DFT results

Within r²SCAN, In2GeS (I-42d, #122) is found to have a shear modulus of 23 GPa and a Young's modulus of 60 GPa.
Within r²SCAN, CaB4 (P4/mbm, #127) is found to have a shear modulus of 122 GPa and a Young's modulus of 287 GPa.